r2SCAN+rVV10 run on CF2 adsorbed on bare Ge(111), with adatoms and rest atoms (2×2), coverage 0.60 per nm², reacted: its C on 2 Ge, inserted into a surface bond, and in the surface 1 Ge-Ge bond opened (remark: this method missed its lab check; other products may be lower) finished: reactive chemisorption energy, gas-phase reference (negative = exothermic) = -2.29 eV
DD-r2SCAN run on bixbyite In2O3, tin-vacancy pair (Sn_In–V_In), In sites: CN = 6 to O, d_avg = 2.18 Å, and CN = 6 to O, d_avg = 2.19 Å, M = 2 μB (q = +2), 1 μB (q = +1) finished: (+2/+1) thermodynamic transition level above the valence band edge = 1.16 eV, (+2/+1) thermodynamic transition level below the conduction band edge = 2.36 eV
self-consistent HSE06 on r2SCAN+rVV10 geometries run on shorted HfO2-based FeCAP (Pca21 phase, (001) orientation) with CoSi2(001) electrodes terminated by cobalt, 8 cation layers thick, fluorite-type CoSi2 strained to match the film, abrupt interfaces, single domain, polarization relative to cubic fluorite (remark: not checked against measurements; the electrode is strained by up to 5.6%; sensitive to the k-mesh; a hybrid is unreliable in the metal) finished: normal component of the electric field within the film (negative if directed against the polarisation) = 10.4 MV/cm
PBEsol ΔSCF on r2SCAN+rVV10 geometries run on a-Si3N4 with 4.3 F/nm² and 4.3 NH/nm², surface N atom (bonded to H and 2 Si, and to Al of the adsorbate; 0.8 Å below the adsorbate-free surface's top heavy atom) beside intact adsorbed AlMe2Cl, θ = 0.86 nm⁻² (remark: its lab check passed, but had no case like this; one small patch, and a learned potential made the glass; the surface is metastable, as it has a lower form) finished: N 1s BE (vs. E_vac of the adsorbate-free surface, one-point calibration to experiment) = 403.73 eV, N 1s core-level shift with respect to the substrate line = 0.80 eV
rev-vdW-DF2 run on H transfer from adsorbed CH2CCH to the Mo/Si-terminated tetragonal MoSi2(110) surface to give CHCCH* and H* (remark: not checked against measurements) finished: reaction energy for separately adsorbed reactants and products = 0.28 eV
DFT-r2SCAN run on amorphous Ga-Zn oxide (Ga:Zn = 1:5), O atom (of those within 4 Å) whose 1s level changes most at an O vacancy (charge 0) (remark: such values missed their lab check; a learned potential made the glass; some sites include a lasting rearrangement of the glass) finished: ¹⁷O NQCC magnitude abs(C_Q), averaged over the 3 sites where it is bonded to 3 Zn = 4.09 MHz, ¹⁷O NQCC magnitude abs(C_Q), averaged over the 9 sites where it is bonded to 4 Zn = 2.77 MHz
r2SCAN+rVV10 run on clean w-ZnO(10-10), reaction AlMe2* → AlMe* + Me* (further dissociation; following AlMe3 → AlMe2* + Me*; the grafted Al is bonded to two O and one Zn of the surface), surface cell area 1.34 nm² finished: ZPE correction to E_a = -0.02 eV, ZPE(final state) − ZPE(initial state) = 0.00 eV
DFT-r2SCAN run on C on N's site with added H near the interface of Al2O3 on GaN(0001), 1.5 Å from the Al2O3/Ga-face GaN(0001) interface (interface 1), on the GaN side (remark: one site in one model; a metastable level in HSE06; includes a wider rearrangement of the stack; its depth differs with its charge; the same calculation in HSE06 missed its lab check) finished: E_t − E_v (+3/+2), GaN = 0.46 eV
HISS run on rutile SnO2 [P42/mnm, tetragonal], oxygen interstitial (O_i), net magnetization 1 μB (q = +1), 0 μB (q = 0) (remark: this method missed its lab check) finished: (+1/0) thermodynamic transition level above the valence band edge = 1.54 eV, donor ionization energy (+1/0) = 2.51 eV
r2SCAN+rVV10//rev-vdW-DF2 run on reaction Ni(tmeda)Cl2* → NiCl2* + tmeda* on Al/Ni-terminated NiAl(110) precovered with 7.3 CH3 per nm², 1.64 nm² cell, tmeda: tetramethylethylenediamine (remark: the same calculation in rev-vdW-DF2 missed its lab check on clean surfaces' barriers; DFT didn't follow the whole path; may be bound too weakly, as this method favours another spin) finished: forward activation barrier from the adsorbed reactant = 0.63 eV
DFT-r2SCAN run on HfN [Fm-3m, cubic], germanium diffusing by the vacancy mechanism, substitutional on the N site, paired with V_N finished: QTAIM (Bader) net atomic charge of Ge at the saddle point = -1.51 e, μ(Ge) at the transition state = 0 μ_B, relaxation volume at the saddle point = 18.5 Å³, closest Ge-Hf contact in the saddle-point configuration = 2.24 Å
HISS run on ZnGaInO4 [P2/m, monoclinic], tin-tungsten pair (Sn_In–W_In), cations ordered, sites In with 6 O at a mean 2.19 Å and In with 6 O at a mean 2.19 Å, net moment 1 μB at charge +3 and 2 μB at charge +2, taken in its metastable configuration at charge +2 (remark: the pair isn't bound at some charges; the carrier changes its orbital on the way; such barriers missed their lab check, and real ones can be far lower) finished: Marcus electron-capture barrier, q = +3 = 0.00 eV, E_b (Marcus), hole capture, q = +2 = 0.62 eV